crystal & symmetry & system & functional & formation energy [eV atom⁻¹] \\
\hline
Sr3LaZnRuO8 & Amm2 & - & r2SCAN meta-GGA & -2.58 \\
hexagonal Rb₃GdLu₂O₆ & No. 193 & - & r2SCAN meta-GGA & -2.92 \\
Hf7N8 & R-3m & no spin & r2SCAN+rVV10 & -1.90 \\
tetragonal Ti₄In₂N & No. 141 & - & r2SCAN meta-GGA & -0.78 \\
trigonal SrLu₂Ga₂OS₆ & No. 149 & - & r2SCAN+rVV10 & -1.84 \\
monoclinic Zn₂PtO₄ & No. 8 & - & r2SCAN meta-GGA & -1.22 \\
trigonal TiNb₂S₆ & No. 164 & - & vdW-DF-cx & -1.23 \\
hexagonal Sc₁₁Hg₄B₂₀ & No. 187 & - & r2SCAN meta-GGA & -0.79 \\
YInSe3 & R3m & - & vdW-DF3-opt2 & -1.19 \\
tetragonal Y₂Au₂In & No. 127 & - & r2SCAN meta-GGA & -0.91 \\
LiCa2Mg12Ni4AlO20 & Cm & - & r2SCAN+U+rVV10 & -2.66 \\
CuO2 & Pnnm & - & r2SCAN+rVV10 & -0.25 \\